When neutral Zr on the Al site (Zr_Al) in Zr₃Au₂Al (I4₁/amd, No. 141) (48-atom cell) is calculated with hybrid DFT (HSE06), the theoretical gap between filled and empty levels is 0.000 eV.
When a W-for-Zn substitution (W_Zn) (site 1 of 3) in α-Zn₃P₂ (1 in 24) is calculated with hybrid DFT (HSE06), the theoretical widest gap near the Fermi level is 0.245 eV and the theoretical gap between filled and empty levels is 0.245 eV. Experimentally, undoped Zn3P2 (P42/nmc) has a band gap of 1.5 eV (300 K, direct).
We ran SOGGA on Nb₃Cr (Fm3̄m, No. 225) and found that its density of states within about 0.2 eV of the Fermi level is 1.220 states/eV per atom and its mean Fermi velocity is 4.966 10⁵ m/s.
We ran HSEsol on the (100) Li₂BaSiTe₄ surface (I4̄2m, No. 121) (15.0 Å film) (remark: doubtful: it includes the strain energy of another functional's geometry) and found that its surface energy is 0.34 J/m².